Calculated properties

At the GGA-PBE level, the Mn-Ni-Pt compound Mn2NiPt (No. 139) shows a mass density of 11.41 g cm⁻³, a formation energy with respect to competing phases of -9 meV per atom, a cohesive energy (E_coh) of 4.85 eV atom⁻¹ and an electronic DOS g(EF) of 0.14 per eV per atom.
At the r2SCAN meta-GGA level, lutetium indium fluoride (LuInF6) (No. 74) shows a formation energy of -3.5 eV atom⁻¹.
At the r2SCAN meta-GGA level, PrFe2Si2 (I4/mmm) (no spin) shows a formation energy of -0.4 eV atom⁻¹.
At the r2SCAN meta-GGA level, strontium manganese oxide (Sr4MnO5) (No. 63) shows a formation energy of -2.7 eV atom⁻¹.
At the r²SCAN+U level, RbFe2OF5 (No. 74) shows a mass density of 3.66 g cm⁻³ and a formation energy with respect to competing phases of 67 meV per atom.
According to r²SCAN+rVV10, CsTlAg2Se2 (P-3m1) has a mass density of 6.93 g cm⁻³, a formation energy with respect to competing phases of 19 meV per atom and a cohesive energy (E_coh) of 3.04 eV atom⁻¹.
At the GGA-PBE level, H3B7O9 (No. 146) (no spin) shows a formation energy of -1.9 eV atom⁻¹.
At the r2SCAN meta-GGA level, AlP2O5N (No. 22) shows a clamped-ion permittivity ε∞ computed with the r2SCAN functional of 1.90.